{"compound": "MgSc3S4", "space_group": "Pm-3m", "method": "r2SCAN meta-GGA", "magnetization M [μB per atom]": 0.00}
{"compound": "Cs2CdTiO4", "space_group": "Pca21", "method": "r2SCAN+U", "magnetization M [μB per atom]": 0.00}
{"compound": "NaCdSb", "space_group": "Pbca", "method": "r2SCAN meta-GGA", "magnetization M [μB per atom]": 0.00}
{"compound": "Y5Bi4S", "space_group": "R-3m", "method": "GGA-PBEsol", "magnetization M [μB per atom]": 0.00}
{"compound": "zinc diarsenide (ZnAs2)", "space_group": "P41212", "method": "r2SCAN+rVV10", "magnetization M [μB per atom]": 0.00}
{"compound": "GeClF", "space_group": "P213", "method": "r2SCAN meta-GGA", "magnetization M [μB per atom]": 0.00}
{"compound": "Sc4NbP5", "space_group": "I4/mmm", "method": "r2SCAN meta-GGA", "magnetization M [μB per atom]": 0.00}
{"compound": "Ta3N2", "space_group": "R-3m", "method": "r2SCAN+rVV10", "magnetization M [μB per atom]": 0.00}
{"compound": "Mg2HgZnSe4", "space_group": "I-42m", "method": "r2SCAN+rVV10", "magnetization M [μB per atom]": 0.00}
{"compound": "TiV2O7", "space_group": "Pa-3", "method": "r2SCAN+U", "magnetization M [μB per atom]": 0.00}
{"compound": "GaHf5N8", "space_group": "F-43m", "method": "GGA-PBEsol", "remark": "the magnetic order is undecided", "magnetization M [μB per atom]": 0.04}
{"compound": "GaSn2Ge2", "space_group": "I41/amd", "method": "r2SCAN+rVV10", "magnetization M [μB per atom]": 0.00}